ReTaP2 in P-6m2
functional: DFT (r2SCAN)
energy of formation: -0.56 eV per atom